TM run on Y3Au2Ge4 (C2/m) finished: mean density of states in a window of roughly ±0.2 eV centred on EF = 0.391 states/eV per atom
HSE12s run on Sc2HfIn3 (P4/mmm), (110) surface, 6.7 Å film finished: mean density of states in a window of roughly ±0.2 eV centred on EF = 0.707 states/eV per atom
r2SCAN+SOC run on Mg4IrPtIn2 (P-6m2) finished: mean density of states in a window of roughly ±0.2 eV centred on EF = 0.494 states/eV per atom
DFT (r2SCAN) run on Ta4CoSi (P4/mcc), (101) surface, 7.7 Å film finished: mean density of states in a window of roughly ±0.2 eV centred on EF = 0.846 states/eV per atom
HSE12s run on HfNb2Sn (P21/m), (010) surface, 7.2 Å film finished: mean density of states in a window of roughly ±0.2 eV centred on EF = 0.930 states/eV per atom
DFT-PBEsol run on Ti₂NbAl₃ (P3̄m1) finished: mean density of states in a window of roughly ±0.2 eV centred on EF = 0.649 states/eV per atom, Voigt–Reuss–Hill shear modulus = 56.43 GPa, Hill Young's modulus EH = 146.9 GPa, C11 = 214.5 GPa, C12 = 121.0 GPa, C13 = 38.70 GPa
optPBE-vdW run on (101) Ti₄CuBi₂ surface (I4/mcm), d_slab = 10.9 Å finished: mean density of states in a window of roughly ±0.2 eV centred on EF = 1.387 states/eV per atom
DFT-PBEsol run on CaYAgAl (F-43m), (110) surface, 10.2 Å film (remark: doubtful) finished: mean density of states in a window of roughly ±0.2 eV centred on EF = 0.685 states/eV per atom
DFT-PBEsol run on Zr2TiNb2N5 (I4mm), (110) surface, 8.8 Å film finished: mean density of states in a window of roughly ±0.2 eV centred on EF = 0.372 states/eV per atom
DFT-PBEsol run on MoAlN2 (P3m1) finished: mean density of states in a window of roughly ±0.2 eV centred on EF = 0.738 states/eV per atom, avg. Fermi velocity vF = 2.351 10⁵ m/s, Voigt–Reuss–Hill shear modulus = 78.24 GPa, Hill Young's modulus EH = 210.4 GPa, C11 = 304.0 GPa, C12 = 148.6 GPa
DFT-PBEsol run on (010) NbRu₃Ni₂Al₄ surface (Amm2), d_slab = 4.2 Å (remark: doubtful) finished: mean density of states in a window of roughly ±0.2 eV centred on EF = 0.801 states/eV per atom
DFT-PBEsol run on NbRhAl2, (110) film, about 8 Å thick (on the ordered crystal's own axes), with Ru for the outermost Al finished: mean density of states in a window of roughly ±0.2 eV centred on EF = 0.859 states/eV per atom
DFT (r2SCAN) run on Ti₂NbCo, film with its surfaces parallel to the (110) planes, slab thickness of about 8 Å, surface indexed in the ordered cell finished: mean density of states in a window of roughly ±0.2 eV centred on EF = 0.953 states/eV per atom
WC run on Cr₃Rh₄ (C2/m) finished: mean density of states in a window of roughly ±0.2 eV centred on EF = 1.161 states/eV per atom
DFT (LDA) run on (112̄0) BaCaAg₂Zn₂ surface (P3̄m1), d_slab = 9.3 Å finished: mean density of states in a window of roughly ±0.2 eV centred on EF = 0.602 states/eV per atom
DFT (r2SCAN) run on CaAu₄Cd₂ (I4/mmm) finished: mean density of states in a window of roughly ±0.2 eV centred on EF = 0.256 states/eV per atom